Calculated properties

LAK on r2SCAN geometries gives an O atom (bonded to 1 In and 2 Ga at 1.89 to 2.28 Å) in amorphous InGaZnO4 (defect-free, quenched sample 5) (remark: such values missed their lab check; a learned potential made the glass) a nuclear quadrupole coupling constant C_Q of ¹⁷O of 3.35 MHz.